Simulation summary

Zn3Cd4BeTe8 (Pm, #6) by r²SCAN+D4 (remark: doubtful: it includes the strain energy of another functional's geometry) => ΔEf -0.5 eV per atom
Mo3Al (R-3m, #166) by MACE-MPA-0 (machine-learned potential) => ΔEf 0.0 eV per atom
Mn2ScSbO6 (Fm-3m, #225) by DFT (r2SCAN) (remark: not the ground state; doubtful: it includes the strain energy of another functional's geometry) => ΔEf -1.9 eV per atom
ordered Mg0.2Zn0.8O (R-3m, #166) by DFT (r2SCAN) => ΔEf -1.9 eV per atom
PtNi3Si4 (Pm) by DFT (r2SCAN) => ΔEf -0.5 eV per atom
In4Ni2La (Pnma, #62) by DFT (PBE) => ΔEf -0.3 eV per atom
ordered Hg0.25Cd0.75S0.5Se0.5 (P3m1, #156) by WC => ΔEf -0.5 eV per atom
InGa3Se3S (P3m1) by vdW-DF2 => ΔEf -0.6 eV per atom
ReW3S2Se6 (P3m1, #156) by PBE+D3(BJ) => ΔEf -0.5 eV per atom
ordered In0.25Ga0.25Al0.5N (Cm, #8) by PET-MAD-S 1.6 (machine-learned potential) => ΔEf -1.0 eV per atom
SnHfS2Se2 (C2, #5) by PET-OMat-S (machine-learned potential) => ΔEf -0.7 eV per atom
In3B3N5As (P3m1, #156) by PET-OMAD-S (machine-learned potential) => ΔEf 0.2 eV per atom
Ag2TaTi (P2/m, #10) by DFT (LDA) => ΔEf 0.2 eV per atom
SnAl2SrO6 (R32, #155) by SevenNet-0 (machine-learned potential) => ΔEf -2.5 eV per atom
CoCu2Sn (P4mm) by DFT (PBEsol) => ΔEf 0.1 eV per atom
W2TiRuO8 (Pm) by DFT (LDA) (remark: doubtful: it includes the strain energy of another functional's geometry) => ΔEf -2.5 eV per atom
Mg5CdS6 (Cmm2, #35) by PET-OMat-S (machine-learned potential) (remark: doubtful: it includes the strain energy of another functional's geometry) => ΔEf -1.0 eV per atom
HfCu3NaSe4 (P-43m, #215) by MACE-MPA-0 (machine-learned potential) => ΔEf -0.7 eV per atom
SnSi2O6 (C222, #21) by DFT (PBEsol) => ΔEf -2.3 eV per atom
TiAlP2 (P-4m2) by TPSS (remark: doubtful: it includes the strain energy of another functional's geometry) => ΔEf -0.4 eV per atom
Hf4C3N (Pm-3m, #221) by DFT (PBEsol) => ΔEf -1.3 eV per atom
AgNaTe (P4/nmm, #129) by DFT (PBE) => ΔEf -0.5 eV per atom
Zr2MgO5 (Cmcm, #63) by TPSS (remark: doubtful: it includes the strain energy of another functional's geometry) => ΔEf -3.3 eV per atom
CdSnGe2N4 (Cm, #8) by MACE-MPA-0+D3(BJ) (machine-learned potential) => ΔEf 0.0 eV per atom